## SiO₂ analogue of gmelinite (GME) at a temperature of 250 K and a pressure of 1 bar, N₂ containing 10% CF₄
PBE-D4 results
selectivity: 10.1

## monoclinic CsMoO₃(OH) in P2₁/c
DD-r²SCANH with spin-orbit coupling results
theoretical band gap: 8.0 eV

## Ca2InN in Cmcm, (150) surface
r²SCAN+rVV10 results
surface energy: 0.8 J/m2

## monoclinic Na₃BaYO₄ in Cm, element: Na, temperature: 600, vacancies: 2
PET-MAD corrected by r²SCAN, by classical dynamics results
remark: perhaps an upper limit
log10 of Na's tracer diffusion coefficient (or its upper limit) at 600 K with 2% of its sites empty, in dynamics under a potential corrected by DFT: -6.58 cm²/s